Simulation summary

1. RbAg2Cl3 (Immm), (010) surface, 8.2 Å film: SCAN+rVV10 electron affinity 3.36 eV
2. hexagonal Ag1 Si1 Sr1 (P63/mmc), neutral C in an interstitial position (C_{i}), 24 atoms per supercell, pure elements as reference: PET-OMat-S (machine-learned potential) formation energy 2.21 eV
3. monoclinic Hf1 O4 V1 (P2/c), (010) facet, 5.1-Å-thick slab: PBEsol surface energy 0.75 J/m²
4. tetragonal O5 P1 Ta1 (P4/nmm), As-on-P substitution (As_{P}), 1/8 substitution: vdW-DF-cx (remark: doubtful: it includes the strain energy of another functional's geometry) substitution energy 4.62 eV